{"formula": "Na6Tl3In", "sg": "P21/m, #11", "xc": "r2SCAN", "majority-minus-minority spin polarisation of the current [%]": 0.00, "lowest Drude plasma frequency in any crystal direction [eV]": 2.05, "ω_p (maximum over directions) [eV]": 3.84, "bulk resistivity times mean free path, ρ_0λ [10⁻¹⁶ Ω m²]": 29.5, "resistivity–mean free path product along the most favorable axis [10⁻¹⁶ Ω m²]": 18.2, "ρ_0λ along the worst transport axis [10⁻¹⁶ Ω m²]": 52.8}
{"formula": "HfTi2N4", "sg": "Cmcm, #63", "xc": "r2SCAN+rVV10", "total magnetic moment per atom [Bohr magnetons per atom]": 0.00}
{"formula": "chalcopyrite ZnSiAs2", "xc": "r2SCAN", "shear modulus of elasticity [GPa]": 49, "elastic modulus [GPa]": 121}
{"formula": "orthorhombic LaTaO4", "case": "carriers: electrons", "xc": "HSE06", "minimum vertical separation between the two lowest conduction bands near the CBM (HSE06 without SOC, up to 5 eV) [eV]": 0.00}
{"formula": "Cu2MgSiSe3S", "sg": "Cm, #8", "xc": "HSE06", "calculated electronic band gap [eV]": 2.27}
{"formula": "CaHg(CO3)2", "sg": "R-3", "xc": "r2SCAN", "ΔH_f [eV/atom]": -1.73}
{"formula": "Hf6PtAl2", "sg": "P-62m", "xc": "r2SCAN", "ΔH_f [eV/atom]": -0.52}
{"formula": "Na2Cu5Ge4O14", "sg": "P-1, #2", "xc": "Boltzmann equation in r2SCAN+U", "proportion of κ_lat due to intermode phonon tunnelling at 300 K (Boltzmann transport, r²SCAN+U) [%]": 17.86, "mean relative phonon linewidth at 300 K (BTE, r2SCAN+U) [%]": 2.83}
{"formula": "Sr2CaLa2Zr3O12", "sg": "P1, #1", "xc": "r2SCAN", "V/N [A^3/atom]": 14.2}
{"formula": "Tb2MgNi2", "sg": "P4/mbm", "xc": "r2SCAN+rVV10", "remark": "4f moments left out", "total magnetic moment per atom [Bohr magnetons per atom]": 0.00}
{"formula": "ZnBeTe2", "sg": "P-4m2", "xc": "r2SCAN with spin-orbit coupling", "linear spin-splitting coefficient at the conduction band minimum (r2SCAN) [eV Å]": 0.18, "Rashba contribution to the spin texture at the conduction band edge (r2SCAN) [%]": 0.00, "fraction of the CBM spin texture along a single axis (r2SCAN) [%]": 50, "overall single-axis fraction of the CBM spin texture (r2SCAN) [%]": 50, "valley splitting energy at the top of the valence band with the r2SCAN meta-GGA [meV]": 0.000}
{"formula": "SnSi2S6", "sg": "C2/c, #15", "xc": "r2SCAN+rVV10", "V/N [A^3/atom]": 23.2}